{"formula": "Pb2ZnHgTe4", "sg": "P2/m", "case": "at 1.5 GPa", "xc": "PET-OMAD-S (machine-learned potential)", "volume [Å³ per atom]": 28.0}
{"formula": "TiCo₂NiSi₅", "sg": "P3m1", "case": "under uniaxial strain of +1.6% in the [11-20] direction, other dimensions fixed", "xc": "DFT (PBEsol)", "density of states within about 0.2 eV of the Fermi level [states/eV per atom]": 0.418, "energy relative to the unstrained cell [meV/atom]": 2.807, "uniaxial stress, positive in tension [GPa]": 4.405}
{"formula": "chrysene (C₁₈H₁₂)", "case": "P = 2 GPa", "xc": "HISS", "mean electron mass [electron masses]": 0.92}
{"formula": "HfZr2S3Se3", "sg": "R3", "case": "-1% uniaxial strain along [11-20]", "xc": "rev-vdW-DF2", "hole mass (harmonic mean over directions) [m_e]": 0.283, "energy relative to the unstrained cell [meV/atom]": 0.915, "uniaxial stress, positive in tension [GPa]": -1.173}
{"formula": "TiMnFe₂Ir₂Al₂", "sg": "I-4", "xc": "PET-OMat-S (machine-learned potential)", "shear modulus (Hill average) [GPa]": 99.12, "Young's modulus (Hill average) [GPa]": 250.9, "highest zone-centre vibration of the computed cell [cm⁻¹]": 374.8, "energy relative to the P-4m2 order with 100% unlike pairs [meV/atom]": 47.86, "Poisson's ratio (Hill average)": 0.266, "longitudinal speed of sound in a polycrystal [km/s]": 5.466}
{"formula": "AgCuBi₂O₂S₂", "sg": "P-4m2", "xc": "WC", "mean electron mass [electron masses]": 0.23}
{"formula": "TiCoGe", "sg": "P-62m", "case": "P = 10 GPa", "xc": "DFT (LDA)", "density of states within about 0.2 eV of the Fermi level [states/eV per atom]": 0.873, "largest spin moment on one atom [μB]": 0.000}
{"formula": "Co₃CuAl₂", "sg": "P3m1", "case": "P = 1.5 GPa", "xc": "DFT (r2SCAN)", "density of states within about 0.2 eV of the Fermi level [states/eV per atom]": 0.470, "spin polarisation near the Fermi level [%]": -27.26, "largest spin moment on one atom [μB]": 1.724}
{"formula": "Mg₃Zn₃Se₂Te₄", "sg": "P3m1", "xc": "DFT (PBEsol)", "remark": "without LO-TO splitting", "top optical phonon [cm⁻¹]": 313}
{"formula": "RbZnAuTe₂", "sg": "Cmme", "case": "(010)-plane biaxial strain: +1.2%", "xc": "hybrid DFT (HSE06)", "computed smallest direct gap [eV]": 2.544, "energy relative to the unstrained cell [meV/atom]": 0.768, "mean in-plane stress, positive in tension [GPa]": 0.327}
{"formula": "CrPd₃", "sg": "I4/mmm", "case": "(001)-plane biaxial strain: -2.4%", "xc": "DFT (r2SCAN)", "remark": "doubtful", "energy relative to the unstrained cell [meV/atom]": 8.489, "mean in-plane stress, positive in tension [GPa]": -4.084}
{"formula": "Li2Ta2Se3S", "sg": "P3m1", "xc": "DFT (r2SCAN)", "mean electron mass [electron masses]": 0.49}